Simulation summary

Ho2O2Se in P-3m1, No. 164
functional: HSE06
E_form: -3.3 eV per atom

Pd4Au in I4/m, No. 87
functional: r²SCAN
E_form: 0.0 eV per atom

Pr3Pd7As4 in C2/m
functional: r²SCAN
E_form: -1.0 eV per atom

Ag2InGaSe4 in I-4, No. 82
functional: HSE06
E_form: -0.6 eV per atom

Ca2OS in Pmmn, No. 59
functional: HSE06
E_form: -2.6 eV per atom

Cu2MgGeSe4 in I-42m, No. 121
functional: r2SCAN+rVV10
E_form: -0.6 eV per atom

Mn2Ga3 in P4/m
functional: r²SCAN
E_form: -0.2 eV per atom

Li3V2(HPO4)2(PO4)2 in P1, No. 1
functional: r2SCAN+U
E_form: -2.4 eV per atom

Hf2Cd in I4/mmm, No. 139
functional: r²SCAN
E_form: -0.1 eV per atom

MgCd4Se5 in P3m1
functional: HSE06
E_form: -0.9 eV per atom

Pb7Ti3O20 in Cmmm, No. 65
functional: r²SCAN
E_form: -1.6 eV per atom

SrCa2Ag4 in Immm, No. 71
functional: r²SCAN
E_form: -0.3 eV per atom

Ga2Te3 in Cc, No. 9
functional: r2SCAN+rVV10
E_form: -0.4 eV per atom
measured: Ga2Te3 (F-43m): formation enthalpy = -199 kJ/mol (298 K, calorimetry)

Li2PdF6 in P42/mnm
functional: r2SCAN0
E_form: -2.3 eV per atom

Li3AgGe in Cmcm
functional: r2SCAN+rVV10
E_form: -0.3 eV per atom

NaAuIn2 in Cmcm, No. 63
functional: optB86b-vdW
E_form: -0.3 eV per atom

Ta3GaSi in Cmmm, No. 65
functional: r²SCAN
E_form: -0.5 eV per atom

2H-AgNiO2 in P63/mmc, No. 194
functional: r²SCAN
E_form: -0.8 eV per atom

ZrNi3Ga2 in P63/mmc, No. 194
functional: r²SCAN
E_form: -0.5 eV per atom

Li2Mn2Si2O7 in Ama2, No. 40
functional: r2SCAN+U+rVV10
E_form: -2.5 eV per atom

Ba4Zn3Ga5 in P-6m2, No. 187
functional: r²SCAN
E_form: -0.4 eV per atom

BaNi2Cu3 in Cmcm
functional: r²SCAN
E_form: 0.0 eV per atom

LiBaGe2 in Pnma
functional: r²SCAN
E_form: -0.6 eV per atom

Zr5Ga2C3 in R-3m, No. 166
functional: r²SCAN
E_form: -0.9 eV per atom

YB in R-3m, No. 166
functional: r2SCAN+rVV10
E_form: -0.4 eV per atom

Mg3HgTe4 in P-43m
functional: HSE06
E_form: -0.8 eV per atom

Zr2Si in I4/mcm
functional: r²SCAN
E_form: -0.8 eV per atom
measured: formation enthalpy = -208.5 kJ/mol (tetragonal)

LaRh3Sb2 in Pnma
functional: r²SCAN
E_form: -0.7 eV per atom

Li3HoP2 in P-3m1, No. 164
functional: r2SCAN+rVV10
E_form: -1.2 eV per atom

SrAu2O4 in I41/a, No. 88
functional: r²SCAN
E_form: -1.2 eV per atom

La2WN3 in Immm, No. 71
functional: r²SCAN
E_form: -1.3 eV per atom

Sc3MgN in Pm-3m
functional: r²SCAN
E_form: -0.9 eV per atom